Relaxed structures from a DFT study of CH3N(CH2)NH adsorbed on Pt(111)

They can include metastable forms and reference structures, such as a clean host or a free molecule. Learned potentials proposed many of the starting structures, and made any amorphous part.

A slab (C2H6N2Pt76), relaxed in rev-vdW-DF2 with the first 38 atoms held:
86
Lattice="12.1874 0 0 -6.0937 10.5546 0 0 0 25" pbc="T T F"
Pt 0 0 6
Pt 4.811 0.555 6
Pt 9.622 1.111 6
Pt 2.245 1.667 6
Pt 7.056 2.222 6
Pt -0.321 2.777 6
Pt 4.49 3.333 6
Pt 9.301 3.889 6
Pt 1.924 4.444 6
Pt 6.735 5 6
Pt -0.641 5.555 6
Pt 4.169 6.111 6
Pt -3.207 6.666 6
Pt 1.604 7.222 6
Pt 6.414 7.777 6
Pt -0.962 8.333 6
Pt 3.849 8.888 6
Pt -3.528 9.444 6
Pt 1.283 9.999 6
Pt 3.207 0.37 8.283
Pt 8.018 0.926 8.283
Pt 0.641 1.481 8.283
Pt 5.452 2.037 8.283
Pt 10.263 2.592 8.283
Pt 2.886 3.148 8.283
Pt 7.697 3.703 8.283
Pt 0.321 4.259 8.283
Pt 5.132 4.814 8.283
Pt -2.245 5.37 8.283
Pt 2.566 5.925 8.283
Pt 7.377 6.481 8.283
Pt 0 7.036 8.283
Pt 4.811 7.592 8.283
Pt -2.566 8.147 8.283
Pt 2.245 8.703 8.283
Pt -5.132 9.258 8.283
Pt -0.321 9.814 8.283
Pt 4.49 10.369 8.283
Pt 1.622 0.178 10.529
Pt 6.438 0.725 10.527
Pt 11.229 1.314 10.532
Pt 3.862 1.833 10.525
Pt 8.665 2.418 10.53
Pt 1.294 2.966 10.523
Pt 6.103 3.509 10.54
Pt -1.27 4.098 10.538
Pt 8.345 5.195 10.535
Pt -1.605 6.862 10.544
Pt 5.466 9.078 10.536
Pt -1.907 9.604 10.535
Pt 3.556 4.631 10.561
Pt 0.989 5.768 10.582
Pt 5.778 6.299 10.552
Pt 3.231 7.416 10.566
Pt -4.214 7.955 10.625
Pt 0.677 8.491 10.6
Pt 2.917 10.177 10.585
Pt 0.057 0.093 12.796
Pt 4.848 0.534 12.83
Pt 2.278 1.661 12.831
Pt 7.082 2.238 12.846
Pt -0.311 2.824 12.832
Pt 4.524 3.231 12.845
Pt 9.316 3.936 12.838
Pt 1.897 4.385 12.826
Pt 6.769 4.989 12.815
Pt -0.617 5.588 12.84
Pt 4.139 5.906 12.804
Pt 3.85 9.1 12.825
Pt -3.476 9.471 12.847
Pt 1.28 10.051 12.848
Pt 9.634 1.24 12.851
Pt -3.169 6.681 12.857
Pt 6.45 7.818 12.934
Pt -0.924 8.339 12.859
Pt 1.72 7.248 13.009
N 4.859 8.09 14.319
N 4.117 6.881 14.676
C 2.653 7.158 14.86
H 5.096 8.619 15.173
H 2.236 6.31 15.418
H 2.517 8.11 15.396
H 5.81 6.013 15.564
C 4.754 6.183 15.812
H 4.252 5.218 15.949
H 4.659 6.796 16.725

A slab (C2H6N2Pt76), relaxed in rev-vdW-DF2 with the first 38 atoms held:
86
Lattice="12.1874 0 0 -6.0937 10.5546 0 0 0 25" pbc="T T F"
Pt 0 0 6
Pt 4.811 0.555 6
Pt 9.622 1.111 6
Pt 2.245 1.667 6
Pt 7.056 2.222 6
Pt -0.321 2.777 6
Pt 4.49 3.333 6
Pt 9.301 3.889 6
Pt 1.924 4.444 6
Pt 6.735 5 6
Pt -0.641 5.555 6
Pt 4.169 6.111 6
Pt -3.207 6.666 6
Pt 1.604 7.222 6
Pt 6.414 7.777 6
Pt -0.962 8.333 6
Pt 3.849 8.888 6
Pt -3.528 9.444 6
Pt 1.283 9.999 6
Pt 3.207 0.37 8.283
Pt 8.018 0.926 8.283
Pt 0.641 1.481 8.283
Pt 5.452 2.037 8.283
Pt 10.263 2.592 8.283
Pt 2.886 3.148 8.283
Pt 7.697 3.703 8.283
Pt 0.321 4.259 8.283
Pt 5.132 4.814 8.283
Pt -2.245 5.37 8.283
Pt 2.566 5.925 8.283
Pt 7.377 6.481 8.283
Pt 0 7.036 8.283
Pt 4.811 7.592 8.283
Pt -2.566 8.147 8.283
Pt 2.245 8.703 8.283
Pt -5.132 9.258 8.283
Pt -0.321 9.814 8.283
Pt 4.49 10.369 8.283
Pt 6.424 0.737 10.54
Pt 3.85 1.844 10.535
Pt 1.301 2.965 10.53
Pt 6.112 3.51 10.532
Pt -1.274 4.081 10.53
Pt 3.541 4.634 10.532
Pt 8.35 5.178 10.531
Pt 0.983 5.751 10.539
Pt 5.783 6.291 10.533
Pt -1.591 6.856 10.538
Pt -4.155 7.965 10.531
Pt 0.657 8.523 10.538
Pt -1.925 9.633 10.537
Pt 1.567 0.18 10.611
Pt 11.235 1.297 10.556
Pt 8.688 2.375 10.585
Pt 3.23 7.437 10.571
Pt 5.457 9.074 10.556
Pt 2.913 10.188 10.6
Pt 4.826 0.57 12.838
Pt 2.282 1.687 12.847
Pt 7.054 2.241 12.839
Pt -0.263 2.842 12.795
Pt 4.515 3.339 12.829
Pt 9.326 3.939 12.83
Pt 1.961 4.46 12.834
Pt 6.764 4.996 12.832
Pt -0.61 5.585 12.833
Pt 4.198 6.093 12.829
Pt -3.17 6.679 12.834
Pt 1.626 7.233 12.837
Pt 6.479 7.743 12.802
Pt -0.935 8.348 12.834
Pt 1.287 10.007 12.829
Pt 9.633 1.189 12.935
Pt 3.893 8.841 12.948
Pt -3.484 9.443 12.85
Pt -6.057 10.553 12.932
N 10.278 1.009 14.864
C 4.428 9.231 14.89
N 5.156 10.526 14.892
H 10.788 1.876 15.104
H 5.101 8.452 15.267
H 3.516 9.334 15.495
H 0.558 1.088 15.871
H -5.337 9.868 15.948
C 0.031 0.133 16.003
H 11.676 0.112 16.96

A slab (C2H6N2Pt76), relaxed in rev-vdW-DF2 with the first 38 atoms held:
86
Lattice="12.1874 0 0 -6.0937 10.5546 0 0 0 25" pbc="T T F"
Pt 0 0 6
Pt 4.811 0.555 6
Pt 9.622 1.111 6
Pt 2.245 1.667 6
Pt 7.056 2.222 6
Pt -0.321 2.777 6
Pt 4.49 3.333 6
Pt 9.301 3.889 6
Pt 1.924 4.444 6
Pt 6.735 5 6
Pt -0.641 5.555 6
Pt 4.169 6.111 6
Pt -3.207 6.666 6
Pt 1.604 7.222 6
Pt 6.414 7.777 6
Pt -0.962 8.333 6
Pt 3.849 8.888 6
Pt -3.528 9.444 6
Pt 1.283 9.999 6
Pt 3.207 0.37 8.283
Pt 8.018 0.926 8.283
Pt 0.641 1.481 8.283
Pt 5.452 2.037 8.283
Pt 10.263 2.592 8.283
Pt 2.886 3.148 8.283
Pt 7.697 3.703 8.283
Pt 0.321 4.259 8.283
Pt 5.132 4.814 8.283
Pt -2.245 5.37 8.283
Pt 2.566 5.925 8.283
Pt 7.377 6.481 8.283
Pt 0 7.036 8.283
Pt 4.811 7.592 8.283
Pt -2.566 8.147 8.283
Pt 2.245 8.703 8.283
Pt -5.132 9.258 8.283
Pt -0.321 9.814 8.283
Pt 4.49 10.369 8.283
Pt 1.615 0.167 10.532
Pt 6.432 0.738 10.533
Pt 11.238 1.289 10.534
Pt 3.863 1.844 10.53
Pt 8.69 2.414 10.54
Pt 1.291 2.942 10.526
Pt 6.119 3.516 10.537
Pt 3.557 4.625 10.524
Pt 8.364 5.186 10.542
Pt 0.979 5.734 10.545
Pt 5.779 6.294 10.536
Pt -4.157 7.951 10.542
Pt 5.447 9.051 10.54
Pt 2.903 10.178 10.533
Pt -1.25 4.103 10.585
Pt -1.578 6.859 10.59
Pt 3.158 7.395 10.629
Pt 0.641 8.507 10.583
Pt -1.908 9.615 10.55
Pt 4.84 0.59 12.826
Pt 9.662 1.103 12.835
Pt 2.28 1.635 12.834
Pt 7.104 2.232 12.832
Pt -0.281 2.724 12.841
Pt 4.551 3.318 12.836
Pt 9.339 3.882 12.846
Pt 2.024 4.349 12.773
Pt 6.784 4.993 12.837
Pt 4.248 6.077 12.849
Pt -3.185 6.659 12.837
Pt 6.442 7.769 12.844
Pt -3.53 9.447 12.836
Pt 1.336 10.028 12.803
Pt -6.066 10.532 12.829
Pt -0.572 5.47 12.891
Pt -0.997 8.435 12.925
Pt 3.885 8.882 12.853
Pt 1.68 7.173 12.972
N 0.488 6.366 14.52
H 0.951 5.6 15.027
C -0.627 8.401 14.982
H 0.227 9.095 15.075
N -0.254 7.102 15.417
H -2.064 6.02 15.562
H -1.491 8.757 15.555
C -1.203 6.315 16.196
H -0.708 5.406 16.566
H -1.545 6.913 17.049

A slab (C2H6N2Pt76), relaxed in rev-vdW-DF2 with the first 38 atoms held:
86
Lattice="12.1874 0 0 -6.0937 10.5546 0 0 0 25" pbc="T T F"
Pt 0 0 6
Pt 4.811 0.555 6
Pt 9.622 1.111 6
Pt 2.245 1.667 6
Pt 7.056 2.222 6
Pt -0.321 2.777 6
Pt 4.49 3.333 6
Pt 9.301 3.889 6
Pt 1.924 4.444 6
Pt 6.735 5 6
Pt -0.641 5.555 6
Pt 4.169 6.111 6
Pt -3.207 6.666 6
Pt 1.604 7.222 6
Pt 6.414 7.777 6
Pt -0.962 8.333 6
Pt 3.849 8.888 6
Pt -3.528 9.444 6
Pt 1.283 9.999 6
Pt 3.207 0.37 8.283
Pt 8.018 0.926 8.283
Pt 0.641 1.481 8.283
Pt 5.452 2.037 8.283
Pt 10.263 2.592 8.283
Pt 2.886 3.148 8.283
Pt 7.697 3.703 8.283
Pt 0.321 4.259 8.283
Pt 5.132 4.814 8.283
Pt -2.245 5.37 8.283
Pt 2.566 5.925 8.283
Pt 7.377 6.481 8.283
Pt 0 7.036 8.283
Pt 4.811 7.592 8.283
Pt -2.566 8.147 8.283
Pt 2.245 8.703 8.283
Pt -5.132 9.258 8.283
Pt -0.321 9.814 8.283
Pt 4.49 10.369 8.283
Pt 6.419 0.738 10.537
Pt 3.849 1.848 10.536
Pt 8.663 2.402 10.524
Pt 1.287 2.961 10.543
Pt 6.094 3.514 10.538
Pt -1.281 4.068 10.533
Pt 3.53 4.632 10.54
Pt 8.34 5.183 10.541
Pt 0.97 5.742 10.54
Pt 5.772 6.291 10.528
Pt -1.598 6.849 10.539
Pt -4.162 7.962 10.527
Pt 0.647 8.514 10.541
Pt -1.921 9.63 10.536
Pt 1.594 0.178 10.573
Pt 11.249 1.273 10.585
Pt 3.223 7.422 10.574
Pt 5.446 9.081 10.595
Pt 2.896 10.168 10.568
Pt 4.808 0.566 12.837
Pt 9.595 1.154 12.809
Pt 2.266 1.687 12.836
Pt 7.053 2.234 12.834
Pt -0.314 2.822 12.831
Pt 4.5 3.337 12.836
Pt 9.308 3.901 12.833
Pt 1.935 4.456 12.836
Pt 6.744 4.987 12.837
Pt -0.635 5.571 12.835
Pt 4.179 6.106 12.838
Pt -3.184 6.663 12.839
Pt 1.606 7.224 12.84
Pt 6.46 7.724 12.783
Pt -0.951 8.337 12.838
Pt -3.498 9.435 12.831
Pt 1.261 10.014 12.827
Pt -0.002 0.024 12.947
Pt 3.829 8.882 12.992
N 6.06 10.289 14.98
C 3.951 9.257 15.069
H 3.461 10.239 15.162
H 6.318 7.518 15.312
H -5.177 10.204 15.361
N 5.29 9.337 15.507
H 3.42 8.466 15.606
C 5.932 8.18 16.119
H 5.204 7.635 16.729
H 6.772 8.514 16.742
